MgCu2SiS2Se2 in Fmm2 by PET-OMat-S (machine-learned potential) → lowest optical phonon frequency at Γ (imaginary shown as negative) 59.09 cm^-1
Au₂InLa in #194 by PBEsol → lowest optical phonon frequency at Γ (imaginary shown as negative) 35.05 cm^-1
Ga₂SeTe in #12 by PET-OMAD-S+D3(BJ) (machine-learned potential) → lowest optical phonon frequency at Γ (imaginary shown as negative) 21.71 cm^-1
Ni₅Pt₃ in #123 by MACE-MPA-0 (machine-learned potential) → lowest optical phonon frequency at Γ (imaginary shown as negative) 58.09 cm^-1
La6RuTe5 in C2/m by PET-OMat-S (machine-learned potential) → lowest optical phonon frequency at Γ (imaginary shown as negative) 42.47 cm^-1
AgGeInO₄ in #82 by SevenNet-l3i5 (machine-learned potential) → lowest optical phonon frequency at Γ (imaginary shown as negative) 45.35 cm^-1
Al₅Co₄Fe in #123 by SevenNet-0 (machine-learned potential) → lowest optical phonon frequency at Γ (imaginary shown as negative) 94.01 cm^-1
GaInO₆W in #113 by PBEsol → lowest optical phonon frequency at Γ (imaginary shown as negative) 56.80 cm^-1
C₂Hf₄InSb in #187 by PET-OMat-S (machine-learned potential) → lowest optical phonon frequency at Γ (imaginary shown as negative) 46.67 cm^-1
Hg5S2Se2Te in I-4m2 by PBEsol → lowest optical phonon frequency at Γ (imaginary shown as negative) 12.15 cm^-1
C₄MoNb₂W in #156 by PBEsol → lowest optical phonon frequency at Γ (imaginary shown as negative) 108.2 cm^-1
Ge₃Ti₄V in #140 by PBEsol → lowest optical phonon frequency at Γ (imaginary shown as negative) 112.0 cm^-1
AsIn₂P in #29 by PBEsol → lowest optical phonon frequency at Γ (imaginary shown as negative) 45.75 cm^-1
TaW₆ in #139 by EAM (force field) → lowest optical phonon frequency at Γ (imaginary shown as negative) 79.85 cm^-1
AlCo₂Cu₂ in #139 by r²SCAN (remark: doubtful: it relaxed to a cell whose proportions differ from the given one's by over 8%) → lowest optical phonon frequency at Γ (imaginary shown as negative) 152.8 cm^-1
AlNiPdRh in #216 by SevenNet-l3i5 (machine-learned potential) → lowest optical phonon frequency at Γ (imaginary shown as negative) 151.7 cm^-1
AlCoIrTi in #99 by PBEsol → lowest optical phonon frequency at Γ (imaginary shown as negative) 153.2 cm^-1
CoCuNi in #99 by r²SCAN → lowest optical phonon frequency at Γ (imaginary shown as negative) 98.63 cm^-1
MoTa₇ in #139 by SevenNet-0 (machine-learned potential) → lowest optical phonon frequency at Γ (imaginary shown as negative) 67.66 cm^-1
CuFeHf₂ in #123 by r²SCAN → lowest optical phonon frequency at Γ (imaginary shown as negative) 81.51 cm^-1
ScZr4In in Cmmm by PET-OMat-S (machine-learned potential) → lowest optical phonon frequency at Γ (imaginary shown as negative) 101.4 cm^-1
ScPd2Cu in I4/mmm by PBEsol → lowest optical phonon frequency at Γ (imaginary shown as negative) 126.5 cm^-1
Ag2AsSe3 in Imm2 by PET-MAD-S 1.6 (machine-learned potential) → lowest optical phonon frequency at Γ (imaginary shown as negative) 38.45 cm^-1
In₅Ni₂Zr in #139 by PBEsol → lowest optical phonon frequency at Γ (imaginary shown as negative) 73.11 cm^-1
AgBa₂ in #164 by SevenNet-l3i5 (machine-learned potential) → lowest optical phonon frequency at Γ (imaginary shown as negative) 72.06 cm^-1
CuRh₃ in #139 by PBEsol → lowest optical phonon frequency at Γ (imaginary shown as negative) 106.4 cm^-1
InPd₃Sn in #12 by PBEsol → lowest optical phonon frequency at Γ (imaginary shown as negative) 51.90 cm^-1
CrAg8 in I4/mmm by PBEsol → lowest optical phonon frequency at Γ (imaginary shown as negative) 94.86 cm^-1
Ti2Nb3N5 in C2/m by PBEsol → lowest optical phonon frequency at Γ (imaginary shown as negative) -59.75 cm^-1
SrBeAsH in P3m1 by SevenNet-0 (machine-learned potential) → lowest optical phonon frequency at Γ (imaginary shown as negative) 104.7 cm^-1
Ge₃LaY in #63 by PET-MAD-S 1.6 (machine-learned potential) → lowest optical phonon frequency at Γ (imaginary shown as negative) -36.28 cm^-1
CrMnRuSb in #216 by PET-OMat-S (machine-learned potential) → lowest optical phonon frequency at Γ (imaginary shown as negative) 180.2 cm^-1